Computed values

Compound, Theory, Remark, Result
SrTiO3(110)/SiC(110) [F-43m], r2SCAN+rVV10, -, work of separation W_sep 3.02 J m-2; d_min (film–substrate) 1.67 Å; interface dipole -1.38 eV
Hf3Pd on amorphous ZrO2, r2SCAN, a learned potential made the glass; this method failed a lab check: effective work function on HfO₂, effective metal work function 3.72 eV
cubic CdS(110)/InGaAs2(100) [zincblende (110)] heterojunction, r2SCAN+rVV10 with HSE06 band edges, -, barrier height for holes going from CdS to InGaAs2 -1.42 eV; barrier height for electrons going from InGaAs2 to CdS 0.127 eV
Pt3Te4(0001)/BaSnO3(100), r2SCAN+rVV10, this method failed a lab check: work of separation, work of separation W_sep 0.542 J m-2
ZrSi2(010)/AlGaN2(100) [wurtzite (11-20)], r2SCAN+rVV10, -, d_min (film–substrate) 2.16 Å; interface dipole -0.568 eV
MgSe(100)/CdCN2(01-12) heterojunction, r2SCAN+rVV10 with HSE06 band edges, -, barrier height for holes going from MgSe to CdCN2 1.19 eV; barrier height for electrons going from CdCN2 to MgSe 0.129 eV
Ni3Sn4(20-1) on a CuInO2(01-12) substrate, r2SCAN+rVV10 with HSE06 band edges, this method failed a lab check: a barrier's change between two metals on one substrate, E_c − E_F at the interface 0.295 eV; E_F − E_v at the interface 1.39 eV
Nb3Se4(10-10)/bcc W(100), r2SCAN+rVV10, -, work of separation W_sep 2.73 J m-2; d_min (film–substrate) 2.44 Å; V_CPD -0.923 eV